Computed values

| Formula | Space group | System | Functional | Remark | Result |
|---|---|---|---|---|---|
| MnAlSi | Pnma | - | PBEsol+DMFT | - | calculated energy band gap 0.25 eV |
| tetragonal CuUBa₂O₆ | #87 | - | DFT (r2SCAN) | - | maximum site-projected spin moment 0.646 Bohr magnetons |
| CdSiSb₂ | - | film, in (110) orientation,, thickness t ≈ 9 Å (ordered-cell indices), P substitution at the outermost Sb sites | hybrid DFT (HSE06) | - | ionization potential (IP) 5.25 eV |
| cubic Cu₄PtLa | #216 | - | r²SCAN+SOC | - | D(E) averaged from about 0.4 eV below to about 0.4 eV above EF 0.447 states/eV per atom |
| ZrRh5Al4 | P4/mmm | (101) surface, 8.7 Å film | DFT (LDA) | doubtful: it includes the strain energy of another functional's geometry | surface energy 2.76 J m⁻² |
| brownmillerite Al₂Ca₂O₅ | - | sodium-on-calcium substitution, 1 of 8 replaced | DD-r²SCANH | doubtful | total magnetic moment per cell 0.500 Bohr magnetons; maximum site-projected spin moment 0.076 Bohr magnetons |
| tetragonal Ta₈Sc | #139 | - | DFT (LDA) | - | D(E) averaged from about 0.4 eV below to about 0.4 eV above EF 1.399 states/eV per atom |
| cubic Au₃InAg₁₂ | #229 | - | DFT (r2SCAN) | - | heat of formation -0.06 eV per atom |
| monoclinic InZnF₅ | #15 | - | HISS | - | calculated largest energy gap near the Fermi level 6.677 eV; calculated E_gap (HOMO-LUMO) 6.677 eV |
| monoclinic Al₄CdP₄S | #8 | - | PBEsol+D3(BJ) | - | harmonic mean of the directional hole effective masses 0.385 m0 |
| monoclinic Zr₃HfS₈ | #10 | two-dimensional (2D) nanosheet, 1L | rVV10 | - | heat of formation -1.61 eV per atom |
| orthorhombic InSr₃O | #51 | neutral missing strontium atom (9-fold site), cell size N_atoms = 30 | DFT (r2SCAN) | - | D(E) averaged from about 0.4 eV below to about 0.4 eV above EF 0.493 states/eV per atom |
| NaBGeO4 | I-4 | - | DFT (r2SCAN) | - | effective mass of electrons 0.51 m0 |
| orthorhombic RhMgSi₂ | #63 | neutral nitrogen at an interstitial site, 32-atom host supercell, chemical potentials taken from the elemental phases | r²SCAN+SOC | doubtful: it includes the strain energy of another functional's geometry | defect formation enthalpy ΔHf -0.44 eV |
| tetragonal AlMoW₂ | #131 | indium-on-aluminum substitution, 1 of 8 replaced | PET-OMAD-S (machine-learned potential) | - | ΔE_sub 1.77 eV |
| orthorhombic BaO₈Cl₂ | #70 | nitrogen-on-oxygen substitution (2-fold site), 1 of 32 replaced | r²SCAN+D4 | - | ΔE_sub 4.55 eV |
| monoclinic Sn₄Ag₂Au(001) slab | #12 | 5.5 Å thick film | DFT-PBEsol | - | surface energy 0.57 J m⁻² |
| tetragonal Cu₄MgCa₂ | #140 | scandium-on-magnesium substitution, 1 of 4 replaced | DFT-PBEsol | - | D(E) averaged from about 0.4 eV below to about 0.4 eV above EF 0.530 states/eV per atom |
| tetragonal Zn₃Ni₂Nb(101) slab | #123 | 10.9 Å thick film | DFT (r2SCAN) | - | work function Φ 4.50 eV |
| hexagonal Zn₃MgCa₂ | #194 | neutral zinc-on-calcium antisite defect, cell size N_atoms = 36 | DFT (LDA) | - | D(E) averaged from about 0.4 eV below to about 0.4 eV above EF 0.535 states/eV per atom |
| tetragonal AgBF₅ | #85 | - | v2-sregTM | - | D(E) averaged from about 0.4 eV below to about 0.4 eV above EF 0.120 states/eV per atom |
| tetragonal AlIn₂AsSb₂(100) slab | #119 | 8.8 Å thick film | r²SCAN+rVV10 | - | ionization potential (IP) 4.92 eV |
| tetragonal CuAg₃Co₃Ir | #115 | neutral copper-on-iridium antisite defect, 32-atom host supercell, chemical potentials taken from the elemental phases | optPBE-vdW | doubtful: it includes the strain energy of another functional's geometry | defect formation enthalpy ΔHf -0.91 eV |
| monoclinic Al₃Ga₂Zr(001) slab | #15 | 15.6 Å thick film | DFT (r2SCAN) | - | mean distance to the closest neighbouring atom 2.654 Å; separation of the film's two opposite outermost atomic planes 14.12 Å; shortest interatomic contact 2.542 Å |
| Zr6BiSb | Pm-3 | Al substituting for Sb, 1 in 8 | DFT (r2SCAN) | - | lattice constant a 5.648 Å; mean dopant-site bond length (CN = 12) 3.128 Å; per-atom volume change ΔV/V0 -0.191 % |
| rhombohedral Cu₂NiSr(112̄0) slab | #160 | 6.2 Å thick film | MS1 | - | work function Φ 3.39 eV |
| ScZr2Zn3 | P4/mmm | (110) surface, 9.3 Å film | hybrid DFT (HSE06) | - | work function Φ 4.06 eV |
| tetragonal Ir₃Fe | #123 | lead-on-iridium substitution (site 2 of 2), 1 of 24 replaced | DFT-PBEsol | - | D(E) averaged from about 0.4 eV below to about 0.4 eV above EF 1.091 states/eV per atom; spin polarization near EF 2.52 %; maximum site-projected spin moment 2.438 Bohr magnetons |
| orthorhombic NbZr₃N₃(010) slab | #63 | 9.0 Å thick film | hybrid DFT (HSE06) | - | D(E) averaged from about 0.2 eV below to about 0.2 eV above EF 0.417 states/eV per atom |
| tetragonal Co₂SrPAs | #107 | rhodium-on-cobalt substitution, 1 of 10 replaced | PET-OMat-S (machine-learned potential) | - | ΔE_sub -0.28 eV |
| monoclinic Ga₂In₃Sc₃N₈ | #12 | neutral gallium-on-indium antisite defect (site 2 of 2), 48-atom host supercell, chemical potentials taken from the elemental phases | MACE-MPA-0 (machine-learned potential) | - | defect formation enthalpy ΔHf -0.70 eV |
| tetragonal ZrSc₃(110) slab | #123 | 4.5 Å thick film | DFT (LDA) | doubtful: it includes the strain energy of another functional's geometry | surface energy 1.38 J m⁻² |